* orthorhombic Hf0.5Zr0.5O2(100) on amorphous Al2O3, Al atom (bonded to 5 O at 1.79 to 1.90 Å; 2.3 Å from the defect's centre; 0.8 Å into the amorphous Al2O3 from the interface) at an O vacancy (charge -1; spin moment 1 μB; at the interface) in a stack: PBEsol ΔSCF on HSE06 geometries (remark: atoms' shifts narrowly missed their lab check; one small model of the interface; the alloy is an ordered stand-in; the frozen core made Al's shifts 12% off in test molecules) initial-state part of the Al 2p shift (relative to the same atom without the defect) -0.08 eV, final-state (screening) part of the Al 2p shift (relative to the same atom without the defect) -0.16 eV